Calculated properties

Ag3Sn(001) [Pmmn]/HfO2(001) [P4_2/nmc] junction, fit 3
functional: r2SCAN+rVV10
remark: this method failed a lab check: work of separation
interfacial work of separation: 0.539 J/m2

Ag(111) [Fm-3m]/Y5Ge3(0001) [P6_3/mcm] junction
functional: r2SCAN+rVV10
interfacial work of separation: 1.87 J/m2
minimum distance across the interface d_min: 2.66 angstrom
work function of the film minus that of the substrate: 2.14 eV

Ir3Si(101) [I4/mcm]/FePt(101) [P4/mmm] junction
functional: r2SCAN+rVV10
interfacial work of separation: 4.41 J/m2
minimum distance across the interface d_min: 2.54 angstrom
work function of the film minus that of the substrate: 0.352 eV

P6/mmm TaB2(10-12) on Cmcm YBO3(100)
functional: r2SCAN+rVV10
remark: this method failed a lab check: work of separation
interfacial work of separation: 2.39 J/m2

YB4(110) [P4/mbm]/PrSF(001) [P4/nmm] junction
functional: r2SCAN+rVV10
remark: this method failed a lab check: work of separation
interfacial work of separation: 1.40 J/m2

Cu(100) [Fm-3m]/Sr4As2O(001) [I4/mmm] junction
functional: r2SCAN+rVV10
remark: this method failed a lab check: work of separation
interfacial work of separation: 1.26 J/m2

Ge(100) [Fd-3m]/PdS(001) [P4_2/m] junction
functional: r2SCAN+rVV10
interfacial work of separation: 1.76 J/m2
minimum distance across the interface d_min: 2.26 angstrom
interface dipole Δ: -0.733 eV

La2O2Te(101) [I4/mmm]/Ba3As14(010) [P2_1/c] junction
functional: r2SCAN+rVV10
interfacial work of separation: 0.509 J/m2
minimum distance across the interface d_min: 2.44 angstrom
interface dipole Δ: -1.84 eV